Simulation summary

Compound & Theory & Reacting Sn-Cl bond length in reactant 1 [Å] & Mayer bond order of the first reactant's reacting tin–chlorine bond & Sn partial charge in the first reactant (Hirshfeld scheme) [e] & B–H interatomic distance for the bond undergoing reaction in the second reactant [Å] & MBO(B–H) for the reacting bond in the second reactant & Hirshfeld partial charge on the B atom of the second reactant [e] \\
\hline
the gas-phase ligand exchange SnHCl + BH3 → SnH2 + BH2Cl & ωB97X-D3(BJ) & 2.36 & 0.99 & 0.39 & 1.20 & 0.98 & 0.18 \\